{"compound": "Lu2PBi", "space_group": "P4/nmm", "method": "HSE06", "atomic volume [Å³ per atom]": 28.8}
{"compound": "Ti3Co5", "space_group": "P4/mmm", "method": "LDA", "remark": "doubtful: it includes the strain energy of another functional's geometry", "formation energy from the elements [eV per atom]": -0.23}